Simulation summary

formula & system & method & remark & result \\
\hline
Ru(0001) (clean surface) & reaction Ru(EtCp)2 → C14H17Ru* + H* (by C-H scission; Ru(EtCp)2 = bis(ethylcyclopentadienyl)ruthenium) at a full inhibitor layer of FC6H4NH2 (bound by FC6H4NH2 → C6H5NF* + ½ H2; 2.5 per nm²), cell footprint 1.57 nm² & optB88-vdW//r²SCAN+rVV10 & not checked against measurements & apparent activation energy relative to the separated reactants 0.47 eV; activation energy from the adsorbed state 1.48 eV; inhibitor-induced shift in transition-state energy (inhibited minus uninhibited surface, each at its best site) 2.14 eV; reaction energy from the separated reactants to the adsorbed products -0.28 eV \\
a-SiO$_{2}$ (4.1 OH/nm²) & reaction [C4H12NSi]* + RuCpEt(CO)2 → [C4H12NSi]Ru(C5H5)Et(CO)* + CO (RuCpEt(CO)2 = dicarbonyl(cyclopentadienyl)(ethyl)ruthenium) at a full inhibitor layer of bis(dimethylamino)dimethylsilane (bound by SiMe2(NMe2)2 + H* → SiC4H12N* + C2H7N; 2.1 per nm²), cell footprint 1.45 nm² & ωB97M-V//r²SCAN+rVV10 & not checked against measurements; from a constrained structure, not a true saddle; one patch of a glass that a learned potential made; the slab has a lower form & apparent activation energy relative to the separated reactants 1.67 eV; activation energy from the adsorbed state 2.50 eV \\
Cu(111) (clean surface) & reaction HfCl4 → HfCl3* + Cl* at a full inhibitor layer of diethyl disulfide (bound by Et2S2 → 2 C2H5S*; 2.7 per nm²), cell footprint 1.48 nm² & rev-vdW-DF2//r²SCAN+rVV10 & not checked against measurements; an unconfirmed saddle; the inhibitors move aside, over an unknown barrier & apparent activation energy relative to the separated reactants 0.33 eV; activation energy from the adsorbed state 0.73 eV; inhibitor-induced shift in transition-state energy (inhibited minus uninhibited surface, each at its best site) 0.97 eV \\
wurtzite-structure (B4) CoO(0001) with 5.7 bridging OH per nm², standing in for the native oxide of cobalt & reaction O-H* + Hf(NMe2)4 → O-Hf(NMe2)3* + HNMe2 (Hf(NMe2)4 = tetrakis(dimethylamido)hafnium) at a full inhibitor layer of bis(dimethylamino)dimethylsilane (bound by SiMe2(NMe2)2 + H* → SiC4H12N* + C2H7N; 2.8 per nm²), less one molecule per cell,, cell footprint 1.40 nm² & r²SCAN+rVV10 & not checked against measurements; from a constrained structure, not a true saddle & apparent activation energy relative to the separated reactants -0.47 eV; activation energy from the adsorbed state 0.35 eV \\
La$_{2}$O$_{3}$(0001) (hexagonal, hydroxylated, 10.0 OH/nm²) & reaction O-H* + MoF6 → O-MoF5* + HF (with that O pulled off the surface in the product's settled form), cell footprint 1.20 nm² & r²SCAN+rVV10 & this method missed its lab check on barriers; a higher saddle may lie on the way; an unconfirmed saddle; the slab has a lower form; the surface has many forms, and lower ones may exist & apparent activation energy relative to the separated reactants -1.89 eV \\
a-Al$_{2}$O$_{3}$ (7.2 OH/nm²) & reaction O-H* + MoO2Cl2 → O-MoO2Cl* + HCl at a full inhibitor layer of (dimethylamino)dimethyl(3,3,3-trifluoropropyl)silane (bound by SiMe2(C2H4CF3)(NMe2) + H* → SiC5H10F3* + C2H7N; 1.8 per nm²), cell footprint 1.11 nm² & rev-vdW-DF2//r²SCAN+rVV10 & not checked against measurements; from a constrained structure, not a true saddle; one patch of a glass that a learned potential made; the slab has a lower form & apparent activation energy relative to the separated reactants 0.60 eV; activation energy from the adsorbed state 0.97 eV \\
a-TiO$_{2}$ (4.1 OH/nm²) & reaction O-H* + TiCl4 → O-TiCl3* + HCl at a full inhibitor layer of acetylacetone (enol) (bound by Hacac + OH* → C5H7O2* + H2O; 2.0 per nm²), less one molecule per cell,, cell footprint 1.46 nm² & ωB97M-V//r²SCAN+rVV10 & not checked against measurements; one patch of a glass that a learned potential made & apparent activation energy relative to the separated reactants -0.31 eV; activation energy from the adsorbed state 0.69 eV; inhibitor-induced shift in transition-state energy (inhibited minus uninhibited surface, each at its best site) 0.67 eV; reaction energy from the separated reactants to the adsorbed products -0.88 eV; energy of the separated products relative to the separated reactants -0.57 eV \\
amorphous MoO$_{3}$ with 4.1 OH/nm² (model of the native oxide on Mo) & reaction [C2H3O2]* + MoO2Cl2 → Cl* + [C2H3O2]MoO2Cl* at a full inhibitor layer of acetic acid (bound by AcOH + OH* → C2H3O2* + H2O; 4.1 per nm²), less one molecule per cell,, cell footprint 1.46 nm² & optB88-vdW//r²SCAN+rVV10 & not checked against measurements; a structure isn't fully relaxed; from a constrained structure, not a true saddle; one patch of a glass that a learned potential made; the reference layer relaxed to a lower form & apparent activation energy relative to the separated reactants -0.15 eV; activation energy from the adsorbed state 0.53 eV \\
bare Mo(110) & reaction MoO2Cl2 → MoOCl2* + O* at a full inhibitor layer of (dimethylamino)dimethyl(octyl)silane (bound by SiMe2(nOct)(NMe2) → SiC12H28N* + ½ H2; 2.6 per nm²), 1.54 nm² cell & r²SCAN+rVV10 & not checked against measurements; the top may be a constrained point on the way into the layer & apparent activation energy relative to the separated reactants -0.64 eV; inhibitor-induced shift in transition-state energy (inhibited minus uninhibited surface, each at its best site) 4.52 eV \\
Rh(111) (clean surface) & reaction Ru(EtCp)2 → C14H17Ru* + H* (by C-H scission; Ru(EtCp)2 = bis(ethylcyclopentadienyl)ruthenium) at a full inhibitor layer of (dimethylamino)trimethylsilane (bound by SiMe3(NMe2) → SiC5H14N* + ½ H2; 2.0 per nm²), cell footprint 0.99 nm² & optB88-vdW//r²SCAN+rVV10 & not checked against measurements; its electronic state is in doubt; r2SCAN+rVV10's magnetism here may be an artefact & apparent activation energy relative to the separated reactants -0.12 eV; inhibitor-induced shift in transition-state energy (inhibited minus uninhibited surface, each at its best site) 1.25 eV; reaction energy from the separated reactants to the adsorbed products -0.81 eV \\
Co(0001) (clean surface) & reaction Ru(cymene)(chd) → Ru(cymene)* + chd* (Ru(cymene)(chd) = (1,3-cyclohexadiene)(p-cymene)ruthenium), cell footprint 1.47 nm² & optB88-vdW//r²SCAN+rVV10 & r2SCAN+rVV10 missed its lab check on barriers & apparent activation energy relative to the separated reactants -0.31 eV \\
Ir(111) (clean surface) & reaction HfCl4 → HfCl3* + Cl* at a full inhibitor layer of aniline (bound by aniline → aniline*; 1.3 per nm²), less one molecule per cell,, cell footprint 1.59 nm² & r²SCAN+rVV10 & not checked against measurements & apparent activation energy relative to the separated reactants -1.97 eV; activation energy from the adsorbed state 0.50 eV; inhibitor-induced shift in transition-state energy (inhibited minus uninhibited surface, each at its best site) -0.19 eV; reaction energy from the separated reactants to the adsorbed products -2.19 eV \\
a-HfO$_{2}$ (6.7 OH/nm²) & reaction O-H* + Hf(NMe2)4 → O-Hf(NMe2)3* + HNMe2 (Hf(NMe2)4 = tetrakis(dimethylamido)hafnium) at a full inhibitor layer of butyl(dimethylamino)dimethylsilane (bound by SiMe2(nBu)(NMe2) + H* → SiC6H15* + C2H7N; 2.5 per nm²), less one molecule per cell,, cell footprint 1.19 nm² & rev-vdW-DF2//r²SCAN+rVV10 & not checked against measurements; one patch of a glass that a learned potential made & apparent activation energy relative to the separated reactants -0.37 eV; activation energy from the adsorbed state 0.05 eV; inhibitor-induced shift in transition-state energy (inhibited minus uninhibited surface, each at its best site) 1.30 eV; reaction energy from the separated reactants to the adsorbed products -1.15 eV; energy of the separated products relative to the separated reactants -1.07 eV \\
Ge(100) (2×1) reconstructed surface with every dimer atom capped by one H & reaction Ge-H* + MoCl5 → Ge-Cl* + MoHCl4, cell footprint 1.28 nm² & HSE06-D3(BJ)//r²SCAN+rVV10 & r2SCAN+rVV10 missed its lab check on barriers; a lower path may exist & apparent activation energy relative to the separated reactants -0.55 eV \\
TiN(100) (clean surface) & reaction Mo(CO)6 → Mo(CO)5* + CO* at a full inhibitor layer of butylamine (bound by BuNH2 → C4H10N* + ½ H2; 5.6 per nm²), cell footprint 1.78 nm² & r²SCAN+rVV10 & not checked against measurements; from a constrained structure, not a true saddle & apparent activation energy relative to the separated reactants 3.56 eV; inhibitor-induced shift in transition-state energy (inhibited minus uninhibited surface, each at its best site) 4.64 eV \\
W(110) + (2×1)-O(3-fold hollow) at θ = 1/2 & reaction MoO2Cl2 → MoO2Cl* + Cl*, cell footprint 1.13 nm² & RPBE//r²SCAN+rVV10 & r2SCAN+rVV10 missed its lab check on barriers; a lower path may exist; a structure isn't fully relaxed; other bonds change too & apparent activation energy relative to the separated reactants -0.12 eV \\